Calculated properties

We ran r2SCAN+rVV10 on rev-vdW-DF2 geometries on an ordered monolayer of the alkyne C14H26 (R-C≡CH → RCC* + ½ H2, R = dodecyl) on bare Ni(111) (3.85 molecules per nm², 1 per cell) (remark: not checked against measurements) and found that its SAM formation energy per molecule vs the unfunctionalized surface and gas-phase precursor (negative if exothermic) is -2.84 eV and its φ (uncoated substrate) is 5.00 eV. We ran G0W0@ωB97X-D3(BJ)//ωB97X-D3(BJ) on gaseous BCl(NMe3) (name: chloro(trimethylamine)boron) and found that its binding energy of occupied level 7 counted down from the HOMO, degenerate levels counted once is 14.8 eV, its binding energy of occupied level 8 counted down from the HOMO, degenerate levels counted once is 15.3 eV, its binding energy of occupied level 9 counted down from the HOMO, degenerate levels counted once is 17.2 eV and its binding energy of occupied level 10 counted down from the HOMO, degenerate levels counted once is 18.2 eV. When Pca2_1 HfO₂:La with 6.25% La on the cation sublattice and 1.56% compensating plus 3.12% uncompensated V_O on the O sublattice (cell relaxed to zero stress, single Hf₃₀La₂O₆₁ SQS, all units switched together via the tetragonal structure) is calculated with HSE06 on r2SCAN+rVV10 geometries (remark: an electronic state is unsure; the tetragonal structure is distorted), the theoretical energy band gap (at the transition state) is 1.7 eV. We ran ωB97M-V/SMD//B3LYP-D4 with no outer waters on the neutral complex [Ce(C₂H₅O₇P₂)(H₂O)₆] in water (dodecahedral, doublet, ligand bound by 2 phosphoryl O, protonated at alcohol O and phosphoryl O; ligand, in any protonation state: 1-hydroxyethane-1,1-diphosphonate) and found that its HOMO eigenvalue is -8.599 eV, its LUMO energy (may be a diffuse state) is 0.394 eV, its ΔG_solv (implicit solvent) is -483.0 kJ/mol and its net dipole moment is 32.05 D. We ran LAK on r2SCAN geometries on an O atom (bonded to 3 In and 1 Zn at 2.05 to 2.32 Å) in amorphous multicomponent oxide with In, Ga and Zn cations in a mole ratio of 4:1:1 (quenched structure 7, no defects) (remark: such values missed their lab check; a learned potential made the glass) and found that its C_Q(¹⁷O) is -1.41 MHz. We ran DD-r2SCAN on a complex of a substitutional As atom and a substitutional P atom (As(Ge)–P(Ge)) in diamond-cubic germanium (N↑ − N↓ equivalent to 1 μB at q = +1 and 0 μB at q = 0, higher-lying local minimum at q = 0) (remark: the pair isn't bound at some charges) and found that its donor level (+1/0) above E_v is 0.39 eV and its donor ionization energy (+1/0) is 0.32 eV. When a complex of a Sr dopant on a La site and an Y dopant on a La site (Sr(La)–Y(La)) in hexagonal lanthanum oxide (space group P3̄m1) (charge 0, spin 1/2, about C1 symmetry, nucleus: La with 7 O at 2.32 to 2.85 Å, 2.85 Å from the atom with the most spin) is calculated with r2SCAN on HSE06 geometries (remark: a lower, rearranged state exists; the isotropic part lacks core polarization), the ¹³⁹La Fermi contact hyperfine coupling is 2.80 MHz and the lanthanum-139 axial hyperfine parameter b (with A∥ = a + 2b) is 11.6 MHz. When an Ir dopant on a Ga site (Ir(Ga)) in β-gallium oxide (space group C2/m) (charge +2, spin 1, on the Ga site with 6 O at a mean 2.00 Å, about Cs symmetry, nucleus: Ga with 4 O at 1.81 to 1.94 Å, 3.39 Å from the atom with the most spin) is calculated with r2SCAN on HSE06 geometries, the ⁶⁹Ga quadrupole coupling constant is 29.6 MHz and the ∫(ρ↑ − ρ↓) dV over the atom's Voronoi cell is 0.006 electrons. When Al substituting for Si at the (114)[1-10] symmetric tilt grain boundary in C11b MoSi2 (one solute atom per 0.81 nm²) is calculated with DFT (PBEsol) (remark: not checked against measurements; the fracture surfaces are metastable), the Rice-Wang embrittlement energy per solute atom, signed negative for embrittlers and positive for cohesion enhancers, solute not redistributed after cleavage is 0.17 eV. When dissociation of adsorbed N₂H₄ into 2 adsorbed NH₂ on Mo(110) at a Cl precoverage of 5.3 nm⁻² (surface cell area 1.12 nm²) is calculated with optB88-vdW//rev-vdW-DF2 (remark: not checked against measurements), the reaction energy with each species adsorbed separately is -2.29 eV. We ran DD-RSH-CAM on B in an interstitial position (Bᵢ) in ordered Ga₀.₈₇₅Al₀.₁₂₅As (space group F4̄3m) (alloy with an ordered atomic arrangement) and found that its distance between B and its nearest neighbor Ga in the +1 charge state is 1.96 Å, its distance between B and its nearest neighbor As in the 0 charge state is 1.89 Å and its distance between B and its nearest neighbor As in the -1 charge state is 1.94 Å. We ran harmonic transition-state theory on RPBE//rev-vdW-DF2 on the elementary step IrCl(CO)₃* → IrCl(CO)₂* + CO* on Ir(111) at an Si precoverage of 7.8 nm⁻² (surface cell area 1.03 nm²) (remark: the barrier may be far too high, as the path may not begin at the reactant's lowest pose; only an estimate, as no saddle converged; may be too fast, as any rise to the separated fragments isn't counted) and found that its log10 of the reactive sticking coefficient at 300 °C is -3.8. When a complex of a substitutional In atom and a substitutional S atom (In(Si)–S(Si)) in diamond cubic silicon (space group Fd3̄m) (charge 0, spin 1/2, about C3v symmetry, nucleus: Si with 4 Si at 2.35 to 2.36 Å, 5.86 Å from the atom with the most spin, mean of 3 alike) is calculated with HSE06 hybrid DFT (remark: probably depends on the cell's size; the isotropic part lacks core polarization), the eigenvalue of A(²⁹Si) closest to zero is -16.0 MHz, the middle principal silicon-29 HFC value by magnitude is -16.1 MHz and the ²⁹Si principal hyperfine coupling constant of largest magnitude is -17.0 MHz. We ran HISS on S on C's site next to a vacancy of C in 4H-SiC (space group P63mc) (on the hexagonal site of C and the quasi-cubic site of C, net spin 1 μB at charge +3 and 0 μB at charge +2) (remark: the pair isn't bound at some charges; such values missed their lab check) and found that its luminescence band width at 0 K for capture of an electron by the defect with charge +3 is 0.42 eV. We ran r2SCAN meta-GGA on a two-Si-backed N dangling-bond trap near the Si₂N₂O-on-Si(001) interface (3.2 Å into the amorphous Si2N2O from interface 2, total charge 0, reaction: N• + H2 → N-H + H) (remark: one path at one site in one model; only one step of a longer route, starting from an intermediate; not checked against measurements) and found that its reverse barrier is 0.64 eV. We ran HSE06 on r2SCAN geometries on a Zn atom (bonded to 3 O; to 4 O without the defect; 2.34 Å from the defect) at an O vacancy holding two H (charge +2; as one H on metal and a hydroxyl; the missing O was bonded to 2 In and 1 Zn; nearest metals In at 1.8 Å, Zn at 2.5 Å, Zn at 2.7 Å, In at 2.8 Å and Zn at 3.2 Å) in amorphous In-Ga-Zn oxide (In:Ga:Zn = 2:1:2) (remark: such values missed their lab check; a learned potential made the glass; the structure isn't a minimum in HSE06; includes a lasting rearrangement of the glass) and found that its zinc-67 quadrupolar coupling C_Q is 51.9 MHz. When the formation of IrH(CH₂CHCH₂)I(CO)₂ from Ir(CH₂CHCH₂)(CO)₂ and HI by gas-phase oxidative addition is calculated with r2SCAN-D4//ωB97X-D3(BJ) (remark: the same calculation in ωB97M-V missed its lab check on activation energies), the activation enthalpy at 298 K relative to the separated reactants on the singlet surface is -34.4 kJ/mol. When the V_C–F complex in HfC (hafnium carbide) (space group Fm3̄m) is calculated with r2SCAN+rVV10 on rescaled r2SCAN geometries (remark: not checked against measurements), the log₁₀ c_v for 50% F trapping at 100 °C (c_v in vacancies per host atom) is -67.5, the log₁₀ c_v for 50% F trapping at 400 °C (c_v in vacancies per host atom) is -37.0 and the log₁₀ c_v for 50% F trapping at 800 °C (c_v in vacancies per host atom) is -22.9. We ran rev-vdW-DF2//r2SCAN+rVV10 on the etch reaction 1/2 Al2O3(s) + 3 iPrOH(g) → Al(OiPr)3(g) + 1.5 H2O(g) of bulk Al₂O₃ crystal (space group R-3c) (remark: only r2SCAN+rVV10 has a lab check's verdict) and found that its overall reaction energy, normalized per atom removed is 2.08 eV. We ran r2SCAN ΔSCF on r2SCAN+rVV10 geometries on a C atom (in C8H25HfN4; bonded to 3 H and N; one of 8 alike) of reacted Hf(NMe2)4 (split into C6H18HfN3 (on O) and C2H7N (with H from the slab, with no bond to the surface)) on AlN(10-10), with one OH on each top Al and one H on each top N (coverage 1.08 per nm²) (remark: its lab check passed, but had no case like this; the surface is metastable, as it has a lower form; other products may be lower) and found that its C 1s core-level binding energy (CLBE, from the surface's pre-adsorption vacuum level, aligned to one measured peak) is 289.89 eV. We ran ωB97M-V/C-PCM//B3LYP-D4 on the aqueous oxidation of the Al-P bond of Al(OH)2(H2O)-PH2 (a cluster model of AlP) by H2O2 (3 further explicit waters, etchant at 1 mol/L, multistep oxidation) (remark: this method missed its lab check; includes the metal's uptake of water; the metal may hold too few waters) and found that its complexation free energy at 25 °C (reactant complex minus separated reactants) is -19.3 kJ/mol, its free energy of TS1 (H transfer) relative to isolated reactants at 25 °C is 30.0 kJ/mol, its relative Gibbs free energy of INT1 vs. separated reactants (bond intact, no new non-water group on the metal, 25 °C) is -30.3 kJ/mol, its free energy of the second transition state (formation of the Al–O bond) relative to the isolated reactants at 25 °C is -29.9 kJ/mol, its Gibbs free energy of the second intermediate (bond intact, new non-water ligand on the metal) relative to the separated reactants at 25 °C is -43.5 kJ/mol and its ΔG(separated reactants → TS3) at 25 °C with 2 H transfers in TS3 is -29.0 kJ/mol. When the reaction Si2Cl6* → 2 SiCl3* on Ni/Si-terminated NiSi(111) precovered with 1.9 dmap per nm² (1.54 nm² cell, dmap: 1-dimethylamino-2-propoxide) is calculated with optB88-vdW//rev-vdW-DF2 (remark: the same calculation in rev-vdW-DF2 missed its lab check on clean surfaces' barriers; the layer has a lower arrangement that the search missed; only an estimate, as no saddle converged), the E_a from the adsorbed reactant is 1.21 eV and the TS energy vs. gas-phase reactant is 0.41 eV. We ran r2SCAN on HSE06 geometries on a complex of a Hf dopant on a Si site and a Hf dopant on a Si site (Hf(Si)–Hf(Si)) in α-quartz silica (charge +1, spin 1/2, about C1 symmetry, nucleus: O with 1 Si at 1.61 Å and 1 Hf at 1.90 Å, 2.51 Å from the atom with the most spin) and found that its ¹⁷O quadrupole coupling constant is -2.38 MHz and its ∫(ρ↑ − ρ↓) dV over the atom's Voronoi cell is 0.062 electrons. We ran r2SCAN+rVV10 on Pbcn-phase HfO₂ with La substituting 6.25% of the cations, compensated by O vacancies at 1.56% of O sites (polar-phase (111) in-plane lattice, ε_∥ = +2%, this phase in its lowest-energy epitaxial orientation, single quasirandom Hf₃₀La₂O₆₃ supercell) (remark: not checked against measurements) and found that its energy relative to the polar orthorhombic Pca2_1 film is 49.2 meV per formula unit. When the band of the rock of CH3 bonded to C (the 2nd highest in wavenumber of 4 such; 4 modes per cell) at the reacting site after the step N-H* + Mo(NtBu)2(NMe2)2 → N-Mo(NtBu)2(NMe2)* + HNMe2 on β-Si₃N₄(0001) with 6.0 NH₂/nm² and 6.0 NH/nm² (cell area 1.5 nm²) is calculated with DFT (PBEsol) (remark: not checked against measurements; the product may have lower forms; rough, from few k-points), the infrared intensity per cell, sum of the two in-plane polarizations is 2.6 km/mol. We ran HSE06 on r2SCAN geometries on a Zn atom (bonded to 4 O; 3.23 Å from the defect) at an O vacancy holding one H (charge +1; as H on metal; the missing O was bonded to 4 Zn; nearest metals Zn at 1.9 Å, Zn at 1.9 Å, Zn at 2.1 Å, Zn at 2.6 Å and Zn at 3.2 Å) in amorphous indium-zinc oxide (1:5 In:Zn) (remark: such values missed their lab check; a learned potential made the glass) and found that its zinc-67 quadrupolar coupling C_Q is 17.5 MHz. When the reaction Rh(C2H4)2(acac)* → Rh(CH3C(O)CHC(CH2)O)(C2H4)2* + H* on Rh(211) precovered with 4.5 Si per nm² (1.78 nm² cell, acac: acetylacetonate) is calculated with harmonic transition-state theory on RPBE//rev-vdW-DF2 (remark: may be too fast, as any rise to the separated fragments isn't counted), the lg(k_fwd/s⁻¹) at 200 °C is 6.7, the lg(k_fwd/s⁻¹) at 300 °C is 7.8, the lg(k_fwd/s⁻¹) at 400 °C is 8.6 and the log10 of the reactive sticking coefficient at 300 °C is -14.2. When the aqueous equilibrium [NbO(O2)2(H2O)2]⁻ + H2O2 ⇌ [Nb(O2)3(H2O)2]⁻ + H2O (ligand, in any protonation state: peroxide) is calculated with ωB97M-V/SMD//B3LYP-D4 with 12 explicit outer waters (remark: not checked against measurements, and ωB97M-V/SMD's mean absolute error on binding constants is 2.5 log units), the decimal logarithm of the equilibrium constant K at 25 °C is 3.1 and the Δ_rG⦵(25 °C) is -17.4 kJ/mol. When Hf substituting for Si near the interface between HfO₂ and Si(001) (2.7 Å into the Si from interface 2, the lower (001) face of Si against HfO2, at a site bonded to 4 Si) is calculated with HISS (remark: one site in one model; not converged with the cell's size), the Hubbard U of the defect level, U_eff, with q = 0 as the middle charge state is 1.60 eV. When the gas-phase ligand exchange MoH(O)2Br + SiH4 → MoH2(O)2 + SiH3Br is calculated with ωB97X-D3(BJ), the entropy of the singlet transition state relative to the separated reactants at 298 K and 1 bar is -145.5 J/(mol K) and the zero-point energy correction to the activation enthalpy from separated reactants (singlet pathway) is 7.6 kJ/mol. We ran r2SCAN+rVV10 on polar orthorhombic (Pca21) ZrO2 with Al on 6.25% of the cation sites and Ta on 6.25% of the cation sites ((001) film at -2% biaxial strain, one quasi-random Zr28Al2Ta2O64 cell, uniform polarization reversal with oxygen crossing the cation planes, through Pbcm) (remark: this method missed its lab check; real films switch at far lower fields) and found that its forward intrinsic coercive field (maximum-slope estimate from the switching path) is 12.1 MV/cm and its intrinsic E_c from the steepest slope of the path (backward) is 13.2 MV/cm. When atomic I on IrSi(011) (axes b < a < c, Si-terminated) precovered with 2.5 CH₂CHCH₂ per square nanometre (surface cell area 1.57 nm²) is calculated with r2SCAN+rVV10//rev-vdW-DF2 (remark: the same calculation in rev-vdW-DF2 missed its lab check on clean surfaces), the chemisorption or physisorption energy (negative if bound) is -2.63 eV and the E_ads − E_ads(clean surface), positive if weaker is 0.05 eV.